{"formula": "freestanding (011)-oriented monoclinic ZrO2 (P21/c) thin film with a thickness of 8 cation layers", "case": "3 HF adsorbed on each surface per 38 Å² cell", "xc": "one-shot HSE06 on r²SCAN+rVV10 orbitals and geometries", "remark": "not checked against measurements; sensitive to the arrangement of H; the k-mesh can miss a band edge", "ionization energy averaged over both surfaces [eV]": 8.67, "electron affinity χ (two-surface average) [eV]": 3.04, "computed E_g (counting any surface states) [eV]": 5.63}
{"formula": "a free-standing (110) film of 8 cation layers cut from polar orthorhombic (Pca21) HfO2", "case": "polar axis c, with 1 HF taken up on each face per 36 Å² cell", "xc": "one-shot HSE06 on r²SCAN+rVV10 orbitals and geometries", "remark": "not checked against measurements; sensitive to the arrangement of H; the k-mesh can miss a band edge", "ionization energy averaged over both surfaces [eV]": 8.19, "electron affinity χ (two-surface average) [eV]": 2.20, "computed E_g (counting any surface states) [eV]": 5.99}